First-principles data

t-HfO2:Sr (P42/nmc) with 3.12% Sr on the cation sublattice and 1.56% charge-compensating V_O on the O sublattice, epitaxially strained to the (111) plane of the polar phase at -3% biaxial strain, in its own lowest-energy orientation, single Hf31SrO63 SQS
functional: r2SCAN+rVV10
remark: not checked against measurements; the tetragonal cell is distorted, and is tetragonal only on average
calculated band gap (counting any defect levels): 4.43 eV

wurtzite Al0.67Sc0.33N with compensating vacancies on 2.08% of the cation sites and compensating vacancies on 2.08% of the N sites, stress-free, one quasi-random Al31Sc16N47 cell
functional: r2SCAN+rVV10
remark: the same calculation in HSE06 missed its lab check
calculated band gap (counting any defect levels): 1.64 eV

wz-Al0.75Sc0.25N with a cation-site La concentration of 16.7%, (0001) film, -3% epitaxial strain, one Al28Sc12La8N48 SQS supercell
functional: r2SCAN
remark: the same calculation in HSE06 missed its lab check
calculated band gap (counting any defect levels): 2.55 eV

corundum (aluminum oxide)
functional: r2SCAN+rVV10//rev-vdW-DF2
remark: on a k-mesh that can miss the band edges
calculated band gap: 6.85 eV
lab value: band gap = 8.7 eV (hR10, ceramic, >99% purity)